compound & space group & method & result \\
\hline
gamma-CuMoO4 & P-1 & HSE06 & calculated band gap 3.40 eV \\
(C$_{6}$H$_{10}$N$_{2}$)(ClO$_{4}$)$_{2}$ & P$\bar{1}$, No. 2 & r2SCAN+rVV10 & shortest H–N bond length 1.03 Å; shortest C–H bond length 1.08 Å; nearest-neighbour C–C distance 1.38 Å; shortest O–Cl bond length 1.44 Å \\
AlPd$_{5}$Y & P4/mmm, No. 123 & r2SCAN & enthalpy of formation -0.78 eV per atom \\
ZrPdGa2 & Cmcm & r2SCAN & color coordinate L* 76; a* value 1; color parameter b* 0.00; CIELAB chroma 1 \\
SnGaPd$_{3}$ & P2$_{1}$/m, No. 11 & r2SCAN & C$_{abs}$/V of a small sphere in water (400–700 nm) 21 μm²/μm³; C$_{abs}$/V of a small sphere in water (700–1350 nm) 4.9 μm²/μm³ \\
KGaTe3 & P1 & r2SCAN+rVV10 shifted to the HSE06 gap & n (λ = 589 nm, E at 43° to b) 2.65; index of refraction at 589 nm for light polarized 25° from the c-axis 2.98; index of refraction at 589 nm along a principal axis tilted 45° from a 3.32 \\
IrRh$_{2}$Y$_{5}$ & Pbam, No. 55 & r2SCAN & electronic density of states N(E$_{F}$) with SO coupling 0.49 per eV per atom; cohesive energy with SOC 5.37 eV per atom \\
Pt$_{2}$RuY$_{3}$ & P4/mmm, No. 123 & r2SCAN & imaginary dielectric function ε$_{2}$ (interband only) at 0.5 eV 62; imaginary dielectric function ε$_{2}$ (interband only) at 0.75 eV 43; imaginary dielectric function ε$_{2}$ (interband only) at 1 eV 34; imaginary dielectric function ε$_{2}$ (interband only) at 1.25 eV 26; imaginary dielectric function ε$_{2}$ (interband only) at 1.5 eV 20; imaginary dielectric function ε$_{2}$ (interband only) at 2 eV 13 \\
Mo$_{4}$P$_{7}$O$_{24}$ & P$\bar{1}$, No. 2 & HSE06 & calculated band gap 1.19 eV \\
Zr4AuGeC2 & P-6m2 & r2SCAN & ⟨q$_{Bader}$⟩(Zr) 1.71 e; ⟨q$_{Bader}$⟩(Au) -1.33 e; ⟨q$_{Bader}$⟩(Ge) -1.18 e; ⟨q$_{Bader}$⟩(C) -2.17 e \\
IrRhCa$_{2}$Ge$_{4}$ & Amm2, No. 38 & r2SCAN & C$_{abs}$/V of a small sphere in water (400–700 nm) 20 μm²/μm³; C$_{abs}$/V of a small sphere in water (700–1350 nm) 7.7 μm²/μm³ \\
Sc6PdAl3 & P21/m & r2SCAN & Fermi-level density of states 0.84 per eV per atom \\
Al$_{4}$NiSc & Cmcm, No. 63 & r2SCAN & imaginary dielectric function ε$_{2}$ (interband only) at 0.5 eV 59; imaginary dielectric function ε$_{2}$ (interband only) at 0.75 eV 37; imaginary dielectric function ε$_{2}$ (interband only) at 1 eV 36; imaginary dielectric function ε$_{2}$ (interband only) at 1.25 eV 34; imaginary dielectric function ε$_{2}$ (interband only) at 1.5 eV 34; imaginary dielectric function ε$_{2}$ (interband only) at 2 eV 27 \\
KYGeS4 & P21 & r2SCAN+rVV10 & S 3p orbital occupancy per atom 4.7; occupied S 3p band center relative to the valence band maximum -1.81 eV \\
Fe$_{2}$La$_{5}$ & C2/c, No. 15 & r2SCAN & unscreened plasma frequency 1.45 eV; root-mean-square Fermi velocity 1.45 ×10⁵ m/s; ρ$_{0}$ × λ 36.5 ×10⁻¹⁶ Ω m²; ħω_p,min 1.21 eV; maximum plasma energy ħω_p 1.66 eV; best-axis ρλ 28.3 ×10⁻¹⁶ Ω m² \\
SnBi$_{2}$Cs$_{2}$S$_{6}$ & C2/m, No. 12 & r2SCAN+rVV10 & absolute value of the nuclear quadrupole coupling constant of bismuth 35.9 MHz; highest NQR transition frequency for Bi 5.81 MHz; principal component of the electric field gradient at the tin site -2.40 ×10²¹ V/m²; Sn-site field-gradient asymmetry parameter 0.27 \\